{"compound": "PtCuAl", "space_group": "I4mm", "system": "at 3 GPa", "method": "PBEsol", "a-axis lattice constant [Å]": 3.081, "unit-cell parameter c [Å]": 8.347, "mass per unit volume [g/cm³]": 11.97, "mean distance to the closest neighbouring atom [Å]": 2.550, "shortest center-to-vertex distance in the Pt coordination polyhedron [Å]": 2.570, "longest center-to-vertex distance in the Pt coordination polyhedron [Å]": 3.081}
{"compound": "Ta2Nb2VN5", "space_group": "#12", "system": "P = 9 GPa", "method": "PET-OMAD-S (machine-learned potential)", "mean atomic volume [Å³ per atom]": 9.9}
{"compound": "CsCl-type AgLi", "space_group": "#221", "method": "PBEsol", "theoretical bandgap energy [eV]": 0.00}
{"compound": "Al2O2Te", "space_group": "#139", "method": "MACE-MPA-0 (machine-learned potential)", "second-order elastic constant C11 [GPa]": 148.2, "second-order elastic constant C12 [GPa]": 121.3, "second-order elastic constant C13 [GPa]": 15.25, "second-order elastic constant C33 [GPa]": 72.19, "second-order elastic constant C44 [GPa]": -14.63}